First-principles data

| formula | space group | system | method | electronic DOS in a window of about ±0.2 eV centered on the Fermi energy [states/eV per atom] |
|---|---|---|---|---|
| ReMoS4 | P-6m2 | at the lattice parameters of MoReSe4 | DFT-LDA | 0.448 |